DFT results

[r2SCAN+rVV10] potassium manganese selenide (K₂Mn₃Se₄) (space group Ibam): 3p orbital population per K atom (occupied states) = 6.0, normalized first moment of the occupied K 3p projected density of states about the VBM = -13.93 eV, 3d orbital population per Mn atom (occupied states) = 5.4, normalized first moment of the occupied Mn 3d projected density of states about the VBM = -2.54 eV, 4p orbital population per Se atom (occupied states) = 5.1, normalized first moment of the occupied Se 4p projected density of states about the VBM = -2.42 eV
[HSE06] sodium gold fluoride (Na₆AuF₁₂) (space group P1̄): calculated minimum vertical gap between the valence and conduction bands = 2.40 eV, calculated band gap including spin-orbit coupling = 2.39 eV
[r2SCAN] YPt₂In intermetallic (space group P2₁/m): unscreened Drude plasma energy = 4.57 eV, lowest principal unscreened plasma frequency = 3.08 eV, lowest bulk plasmon energy = 12.53 eV, plasmonic quality factor −ε1/ε2 at 633 nm = 0.18, solar absorptivity of the opaque material = 37 %, visible light transmittance of a 10 nm film = 25 %
[r2SCAN] Ta₂Nb₂Pd intermetallic (space group Fmmm): average Bader volume per Ta atom = 17.9 Å3, average Bader volume per Nb atom = 16.4 Å3, average Bader volume per Pd atom = 18.2 Å3